Calculated properties

ferroelectric orthorhombic hafnium oxide, (Hᵢ + Si_Hf) complex by PBE0 => E(+1/−1) - E_VBM 4.06 eV